Crystal  Functional  Shortest bond from adsorbate Al to surface Ru [Å]  Shortest bond from adsorbate Al to surface Al [Å]  Shortest bond from adsorbate F to surface Al [Å]  Longest Al-F bond length within the adsorbate [Å]
AlF3 on the Al-terminated (100) surface of RuAl  rev-vdW-DF2  2.53  2.67  1.90  1.82